Computed values

## ordered Mg<sub>0.875</sub>Cd<sub>0.125</sub>O (Cmmm)
PET-OMAD-S (machine-learned potential) results
average volume per atom: 9.9 Å^3/atom

## PbZn<sub>3</sub>S<sub>4</sub> (P-43m)
PBEsol+D3(BJ) results
average volume per atom: 21.9 Å^3/atom